DFT results

formula & symmetry & case & theory & remark & result \\
\hline
Au$_2$ClF$_3$ & C2, no. 5 & C2 ordered phase, 38% dissimilar pairs & PBEsol+D3 & doubtful: it includes the strain energy of another functional's geometry & energy relative to the C2 order with 50% unlike pairs 27.35 meV/atom \\
BaPbUCoO$_6$ & I-4m2, no. 119 & - & TM & - & largest spin moment on one atom 1.031 μB \\
NbV$_2$Ge$_6$ & C222, no. 21 & under biaxial strain of -0.75% in the (010) plane & r2SCAN & - & longest distance from V to its first shell of neighbours 2.825 Å; strain normal to the (010) plane 0.360 % \\
Ta3VIr2 & Fmm2 & on the lattice of Ta3VCo2 & vdW-DF3-opt1 & - & calculated band gap 0.0 eV \\
Li$_2$YScTe$_4$ & Imma, no. 74 & - & BLYP & doubtful: it includes the strain energy of another functional's geometry & energy relative to the P2/m order -0.054 meV/atom \\
FeCo$_3$B$_4$ & Pm, no. 6 & ε_[010] = -1.5%, uniaxial & OFR2 & - & density of states within about 0.2 eV of the Fermi level 0.432 states/eV per atom; spin polarisation near the Fermi level -42.22 %; largest spin moment on one atom 1.107 μB \\
MoTiCSi & R3m & at 6 GPa & r2SCAN & - & volume 13 Å³ per atom \\
In$_4$Pd$_6$SnPb & C2/m, no. 12 & - & PET-OMat-S (machine-learned potential) & - & volume 19 Å³ per atom \\
CGa$_4$Cl$_6$O & R3m, no. 160 & - & SevenNet-l3i5+D3(BJ) (machine-learned potential) & - & volume 26 Å³ per atom \\
MoCu$_2$B$_4$ & Immm, no. 71 & ε_[010] = +2.25%, uniaxial & r2SCAN & - & volume 9 Å³ per atom \\
Al6AsP5 & Cm & - & PBEsol+D3(BJ) & - & calculated band gap 1.4 eV \\
lithium hexafluoromolybdate(IV) & P312, no. 149 & - & r2SCAN & - & lattice constant a 5.060 Å; lattice constant c 4.440 Å; density 3.775 g/cm³; mean distance to the nearest neighbour 1.982 Å; shortest distance from F to its first shell of neighbours 1.967 Å; longest distance from F to its first shell of neighbours 2.066 Å \\
Ti3VSe3Te5 & P3m1 & - & r2SCAN+rVV10 & - & energy of formation -0.8 eV per atom \\
MnNiAl$_2$ & P4/mmm, no. 123 & - & r2SCAN & - & density 5.482 g/cm³; mean distance to the nearest neighbour 2.520 Å; lattice constant a 2.788 Å; lattice constant c 6.529 Å; mean distance from the Mn site to its 8 nearest neighbours 2.645 Å \\
USiS & P4/nmm & +2.4% biaxial strain in the (001) plane, other dimensions held & r2SCAN & - & density of states within about 0.2 eV of the Fermi level 0.979 states/eV per atom; spin polarisation near the Fermi level 83.90 %; largest spin moment on one atom 2.274 μB \\
Mn$_3$Rh & P-4m2, no. 115 & +3.6% [001]/[110] shear strain & PBEsol & - & mean distance to the nearest neighbour 2.498 Å; shortest distance from Mn to its first shell of neighbours 2.496 Å; longest distance from Mn to its first shell of neighbours 2.636 Å \\